DFT results

Compound, Space group, Theory, ΔEf [eV per atom], expt.
BaPo2Sn, "R-3m, no. 166", PBE, -0.81, -
Cl2Ni, "P63mc, no. 186", r2SCAN+U, -1.04, "Cl2Ni (CdCl2 type, R-3m): formation enthalpy = -305.5 kJ/mol"
CoRhCl6, C2, r2SCAN+U, -0.80, -
B6NbSc2, "P6/mmm, no. 191", r2SCAN, -0.96, -
BaHfSe3, Cmc21, r2SCAN+rVV10, -1.88, -
B2CaO4, "I-4, no. 82", HSE06, -2.74, B2CaO4 (Pbcn): formation enthalpy = -2022.1 kJ/mol (298 K)
Cd3Se4Tl2, "Pnma, no. 62", r2SCAN+rVV10, -0.60, -
β-Mg2O7P2, -, HSE06, -2.66, -